Simulation summary

Within DFT (PBE), A15 Nb3Al (space group Pm-3n) is found to have an electronic density of states near the Fermi level (within about 0.4 eV) of 1.318 states/eV per atom.

W4As4IBr3 (space group Pm) was studied in r2SCAN+D3(BJ), where its electronic density of states near the Fermi level (within about 0.4 eV) equals 0.398 states/eV per atom and its mixing enthalpy with respect to Pm WAsI and Pm WAsBr equals 8.620 meV per atom.

C₂Ge₃Si₃Sn₂ (space group Cm, #8) was studied in DFT (PBE), where its electronic density of states near the Fermi level (within about 0.4 eV) equals 0.165 states/eV per atom.

Pt substituting for Au in Mg5Au (space group R32) (1 in 4) was studied in DFT (PBEsol) (remark: doubtful), where its electronic density of states near the Fermi level (within about 0.4 eV) equals 0.347 states/eV per atom.

A neutral Se vacancy (site 2 of 3) in TaMoSSe3 (space group P3m1) (24-atom cell) was studied in rev-vdW-DF2 (remark: doubtful), where its electronic density of states near the Fermi level (within about 0.4 eV) equals 0.227 states/eV per atom.

Within DFT (LDA), WP (tungsten phosphide) (space group P6̄m2, #187) is found to have an electronic density of states near the Fermi level (within about 0.4 eV) of 0.387 states/eV per atom.

Al_{Fe} in CoFeNi (space group I4mm, #107) (site fraction 1/9) was studied in DFT (PBE), where its electronic density of states near the Fermi level (within about 0.4 eV) equals 1.073 states/eV per atom, its degree of spin polarisation around E_F equals -59.34 %, its total spin magnetic moment of the cell equals 40.31 μ_B and its largest local magnetic moment (spin contribution) equals 2.596 μ_B.

Within DFT (PBE), V_{B}[0] (site 2 of 6) in B₄NbW (space group P6̄m2, #187) (48-atom supercell) is found to have an electronic density of states near the Fermi level (within about 0.4 eV) of 0.273 states/eV per atom.